First-principles data

N on O's site in amorphous InGaZnO4 (cooled at 270 K/ps), at an O site originally bonded to Ga at 1.82 Å, In at 2.13 Å, In at 2.18 Å; HISS (remark: a learned potential made the glass; not checked against measurements, and a related check on crystals missed; a single hole may be bound too weakly; one site in one model); effective electron–electron correlation energy U 0.87 eV
amorphous SiO2 with 4.1 OH per nm², reaction O-H* + HfCpCl3 → O-Hf(C5H5)Cl2* + HCl (HfCpCl3 = trichloro(cyclopentadienyl)hafnium), 1.45 nm² cell, gas at 10 Pa; transition-state theory on r2SCAN+rVV10 (remark: not checked against measurements; one patch of a glass that a learned potential made; the slab has a lower form); Ea for desorption of the gaseous product (Arrhenius, 250 °C) 0.26 eV; log10 A (s⁻¹) for desorption of the gaseous product at 250 °C 14.5; log10(k_des/s⁻¹) of the gaseous product at 250 °C 11.9